DFT results

According to GGA-PBEsol, the (101) face of Ti4MnBi2 (I4/mcm, No. 140) (film thickness 8.9 Å) has an E_surf of 1.7 J/m².
At the HSE06 level, a neutral gold vacancy in PtPd6Au2 (C2/m, No. 12) (36-atom supercell) shows a density of states N(E) averaged over approximately EF ± 0.4 eV of 1.030 states/eV per atom.
At the r²SCAN level, Fe3Ni4Ga (I4/mmm, No. 139) shows a magnetization M of 1.3 Bohr magnetons per atom.
According to r²SCAN, Ga6SbAs5 (P31m) has an a-axis lattice constant of 7.012 Å, a lattice parameter c of 6.676 Å, a density ρ of 5.343 g cm⁻³, a mean distance to the closest neighbouring atom of 2.469 Å and a shortest interatomic distance d_min of 2.438 Å.
According to r2SCAN+rVV10, the (11-20) face of La2CoCuO6 (R-3, No. 148) (film thickness 10.9 Å) (remark: doubtful) has an electron affinity (EA) of 5.3 eV.
At the LDA level, the (11-20) face of ZnAlPS (R3m, No. 160) (film thickness 5.7 Å) shows an electron affinity (EA) of 4.7 eV.
At the HSE06 level, Sr4Cu3Ga (Pmm2) shows a density of states N(E) averaged over approximately EF ± 0.4 eV of 0.562 states/eV per atom.
According to r2SCAN+rVV10, a cadmium substitutional on magnesium in MgScRh4 (F-43m, No. 216) (1/4 substitution) has a density of states N(E) averaged over approximately EF ± 0.4 eV of 0.835 states/eV per atom.
According to PET-OMAD-S (machine-learned potential), a neutral bismuth-on-silver antisite defect in Ag4InBi (F-43m, No. 216) (24-atom supercell, referenced to the pure elements) has a formation enthalpy of 0.5 eV.
According to r2SCAN+D3(BJ), ZrPt2Se4Te2 (Cm, No. 8) has a mean spacing of neighbouring layers of 6.033 Å.
According to r2SCAN+rVV10, the (010) face of CsPbAs (R3m, No. 160) (film thickness 19.6 Å) has an electron affinity (EA) of 2.4 eV.
At the vdW-DF level, indium disilicate (Fd-3m, No. 227) shows a reciprocal of the direction-averaged inverse hole effective mass of 1.610 m0.